DFT results

Q: What does PBEsol give for Cs2MgI4 (cesium magnesium iodide) [I4/mmm, #139]?
A: The electron effective mass is 0.43 electron masses.

Q: What does r2SCAN give for La2RuFeSi4 (lanthanum ruthenium iron silicide) [Amm2, #38]?
A: The volume is 18.7 Å³ per atom.